At the rev-vdW-DF2 level, the TS for inward diffusion of Cl at Si-terminated NbSi2(10-12) (1.0 Cl atoms/nm², between its most stable site up to 2.15 Å deep and that 2.15 to 4.3 Å deep) (remark: the saddle leads to a state with a displaced host atom) shows a maximum host-atom displacement of 2.91 Å and a host deformation energy of 6.14 eV.